Simulation summary

crystal, space group, functional, remark, result
orthorhombic BaSrMgBi2, No. 36, r2SCAN + spin-orbit coupling, "The undoped crystal's own electrons and holes change the coefficient by 10 μV/K or more up to 10¹⁹ per cm³ at 600 K and up to 10¹⁹ at 900 K, and the second set's often at heavier doping and lower temperature too. Those values, of which some even have their sign reversed, hang on the gap, and on giving electrons and holes the same relaxation time. r2SCAN usually makes a gap too narrow. HSE06 gives these bands a gap of 0.32 eV", "a-axis Seebeck coefficient α_a (undoped, T = 300 K) -346 uV/K; a-axis Seebeck coefficient α_a (undoped, T = 600 K) -209 uV/K; a-axis Seebeck coefficient α_a (undoped, T = 900 K) -163 uV/K; Seebeck coefficient S_b of the undoped material at 300 K 186 uV/K; Seebeck coefficient S_b of the undoped material at 600 K 104 uV/K; Seebeck coefficient S_b of the undoped material at 900 K 93 uV/K"
wurtzite GaAs, No. 186, r2SCAN + spin-orbit coupling, "The undoped crystal's own electrons and holes change the coefficient by 10 μV/K or more up to 10¹⁸ per cm³ at 900 K, and the second set's often at heavier doping and lower temperature too. Those values hang on the gap, and on giving electrons and holes the same relaxation time. r2SCAN usually makes a gap too narrow. HSE06 gives these bands a gap of 1.23 eV", "a-axis Seebeck coefficient α_a (undoped, T = 600 K) -582 uV/K; a-axis Seebeck coefficient α_a (undoped, T = 900 K) -424 uV/K; intrinsic c-axis thermopower at 600 K -608 uV/K; intrinsic c-axis thermopower at 900 K -413 uV/K"